Simulation summary

| Crystal | Symmetry | Case | Method | Remark | Mean electron mass [electron masses] | expt. |
|---|---|---|---|---|---|---|
| zinc-blende carborundum | - | +3% equibiaxial strain in (110), other strain components zero | DFT-PBEsol | - | 0.30 | unstrained SiC (zincblende, F-43m): electron mass 0.31 m_e |
| rhombohedral ordered In0.5Al0.5N | R-3m | strained +3.38% in shear between [1-100] and [0001] | DFT-PBEsol | doubtful | 0.32 | - |
| magnesium metagermanate ilmenite | - | at p = 8 GPa | BLYP | - | 0.36 | - |
| Rb4Br3F | Pm-3m | - | DFT-PBE | - | 0.42 | - |